La2YF3At6 (Cm) by DFT (LDA) (remark: doubtful: it includes the strain energy of another functional's geometry) → LaFAt2–YFAt2 mixing energy (R3m endmembers as reference) 3.961 meV/atom